Calculated properties

Cu3 Sb1 Se4 (space group P-43m, cubic), P_Se center, 1 in 16 | vdW-DF-cx (remark: doubtful: it includes the strain energy of another functional's geometry) | substitution energy 0.64 eV
Cd5 S4 Se2 Zn1 (space group P1, triclinic), Br_S center (site 1 of 4), 1 in 8 | LDA (remark: doubtful: it includes the strain energy of another functional's geometry) | substitution energy 0.87 eV
O6 Sn1 Sr1 Te1 (space group P312, trigonal), In_Sn center, 1 in 6 | r2SCAN | substitution energy 2.50 eV
Cu1 Ru2 Ti3 (space group P4/mmm, tetragonal), Au_Cu center, 1 in 4 | PET-OMat-S (machine-learned potential) | substitution energy -0.40 eV
Mg2HfCu9 (space group R-3m), Li substituting for Cu (site 1 of 3), 1 in 36 | SevenNet-l3i5 (machine-learned potential) | substitution energy 0.14 eV
Ge1 Mg2 N4 Sn1 (space group Pmn21, orthorhombic), Si_Sn center, 1 in 4 | PBEsol | substitution energy -2.67 eV
ScAuSnS2Se (space group Cmcm), Cl substituting for Se, 1 in 6 | SevenNet-0 (machine-learned potential) | substitution energy -0.85 eV
Cd2 Mg1 S6 Zn3 (space group P3m1, trigonal), Se_S center (site 3 of 6), 1 in 24 | PBEsol+D3(BJ) (remark: doubtful: it includes the strain energy of another functional's geometry) | substitution energy 0.58 eV
Ca3Ir4Si4 (space group I-42m), Co substituting for Ir, 1 in 12 | HSE06 | substitution energy 1.74 eV
PuH2 (plutonium dihydride) (space group Fm-3m, cubic), La_Pu center, 1 in 8 | r2SCAN-L (remark: not the ground state; doubtful: it includes the strain energy of another functional's geometry) | substitution energy -0.64 eV
LuVO4 (lutetium orthovanadate) (space group Cmcm, orthorhombic), Ti_V center, 1 in 6 | PBEsol | substitution energy 1.32 eV
Mo4 Nb2 W1 (space group R3m, rhombohedral), vanadium at the molybdenum position (next to 4 Mo and 4 Nb), 1 in 16 | r2SCAN+rVV10 (remark: doubtful: it includes the strain energy of another functional's geometry) | substitution energy 0.02 eV